Simulation summary

* dried amorphous SiO2 with strained, exposed Si sites, 1.4 free OH/nm² and adsorbed SF6, non-dissociative adsorption, θ = 0.69 nm⁻²: RPBE-D3//r²SCAN+rVV10 (remark: the same calculation in r2SCAN+rVV10 missed its lab check; one small patch, and a learned potential made the glass; the surface is metastable, as it has a lower form) adsorption energy (negative if bound) -0.27 eV
* SiHCl3 adsorbed on the hydroxylated α-Al2O3 (0001) surface (15.3 bridging OH nm⁻²), non-dissociative adsorption, θ = 0.73 nm⁻²: HSE06-D3//r²SCAN+rVV10 (remark: not checked against measurements) adsorption energy (negative if bound) -0.60 eV
* AlMe2Cl adsorbed on bare β-Si3N4(0001), non-dissociative adsorption, θ = 0.67 nm⁻²: RPA+rSE@PBEsol//r²SCAN+rVV10 (remark: not checked against measurements; counts from the monomer, though the vapour can be largely dimers; the surface is metastable, as it has a lower form; at best metastable, as a reacted form is lower in r2SCAN+rVV10) adsorption energy (negative if bound) -3.93 eV
* HBr adsorbed on Ge(100)-(2×1), with one Cl on each dimer atom, coverage 0.78 per nm², intact: ωB97M-V//r²SCAN+rVV10 (remark: not checked against measurements) adsorption energy (negative if bound) -0.17 eV
* dicobalt hexacarbonyl tert-butylacetylene adsorbed on bare AlN(10-10), non-dissociative adsorption, θ = 0.59 nm⁻²: HSE06-D3//r²SCAN+rVV10 (remark: not checked against measurements; at best metastable, as a reacted form is lower in r2SCAN+rVV10) adsorption energy (negative if bound) -5.74 eV
* MoF4 on the (110) surface of molybdenum precovered with 8.0 oxygen atoms per nm², cell cross-section 1.12 nm^2: optB88-vdW//rev-vdW-DF2 (remark: the same calculation in rev-vdW-DF2 missed its lab check on clean surfaces; the layer rearranges into a higher form than its reference, and a lower one may exist) adsorption energy (negative if bound) -3.17 eV, change in adsorption energy from the clean surface (positive if weaker) 1.17 eV
* SiCl4 adsorbed on Si(100)-(2×1), with one F on each dimer atom, coverage 0.85 per nm², intact: r²SCAN+rVV10 (remark: not checked against measurements) adsorption energy (negative if bound) -0.33 eV
* RuH2(PF3)4 adsorbed on Al-terminated RuAl(100): rev-vdW-DF2 (remark: this method missed its lab check; some starts fell apart, so it may be short-lived) adsorption energy (negative if bound) -0.64 eV, formation energy (against Ru(s), HF(g), PH3(g) and H2(g)) -8.37 eV
* CHF3 on hydroxylated bixbyite Y2O3(111) with 3.1 bridging OH per nm², non-dissociative adsorption, θ = 0.52 nm⁻²: ωB97M-V//r²SCAN+rVV10 (remark: not checked against measurements) adsorption energy (negative if bound) -0.59 eV
* EtOH adsorbed on hydroxylated monoclinic HfO2(-111), with 2.3 terminal OH and 2.3 bridging OH per nm², coverage 0.76 per nm², intact: ωB97M-V//r²SCAN+rVV10 (remark: not checked against measurements) adsorption energy (negative if bound) -1.51 eV
* CH3 on Rh(111) with 6.0 preadsorbed CO per nm², cell cross-section 1.01 nm^2: r²SCAN+rVV10//rev-vdW-DF2 (remark: the same calculation in rev-vdW-DF2 missed its lab check on clean surfaces; the slab's lower magnetic state isn't used) adsorption energy (negative if bound) -2.05 eV, change in adsorption energy from the clean surface (positive if weaker) 0.08 eV
* H2O on hydroxylated monoclinic ZrO2(001) with 7.5 bridging OH per nm², non-dissociative adsorption, θ = 0.93 nm⁻²: RPBE-D3//r²SCAN+rVV10 (remark: not checked against measurements) adsorption energy (negative if bound) -0.69 eV
* C6H6 adsorbed on Si-terminated t-MoSi2(112): optB88-vdW//rev-vdW-DF2 (remark: the same calculation in rev-vdW-DF2 missed its lab check) adsorption energy (negative if bound) -0.87 eV, formation energy (against CH4(g) and H2(g)) 5.41 eV
* CH3C(CH2)CH3 adsorbed on the Al-terminated θ-CuAl2(001) surface: r²SCAN+rVV10//rev-vdW-DF2 (remark: the same calculation in rev-vdW-DF2 missed its lab check) adsorption energy (negative if bound) -1.15 eV, formation energy (against CH4(g) and H2(g)) 2.55 eV
* adsorbed AlHI2 on Cu(111): r²SCAN+rVV10//rev-vdW-DF2 (remark: the same calculation in rev-vdW-DF2 missed its lab check) adsorption energy (negative if bound) -2.75 eV, formation energy (against Al(s), HI(g) and H2(g)) -4.20 eV
* SiH2(NMe2)2 adsorbed on bare NiAl(110), non-dissociative adsorption, θ = 1.08 nm⁻²: vdW-DF2 (remark: the same calculation in r2SCAN+rVV10 missed its lab check) adsorption energy (negative if bound) -0.44 eV